Calculated properties

Calculations on a neutral Y atom interacting with a neutral Zr atom in vacuum (lowest-energy electronic state found) with scalar-relativistic r2SCAN yield a highest occupied one-electron energy level at an internuclear separation of 1.3 Å of -3.25 eV, a highest occupied one-electron energy level at an internuclear separation of 1.4 Å of -3.02 eV, a highest occupied one-electron energy level at an internuclear separation of 1.5 Å of -2.83 eV, a highest occupied one-electron energy level at an internuclear separation of 1.6 Å of -2.73 eV, a highest occupied one-electron energy level at an internuclear separation of 1.8 Å of -2.62 eV and a highest occupied one-electron energy level at an internuclear separation of 2 Å of -2.60 eV.
With LDA, we obtain for tetragonal Hf0.5Zr0.5O2 (P42/nmc) (εxx = εyy = -2% referred to the polar phase's (001) plane, this phase's own lowest-energy orientation, one SQS realization, Hf16Zr16O64) (remark: not checked against measurements) a ⟨ε∞⟩ of 5.41.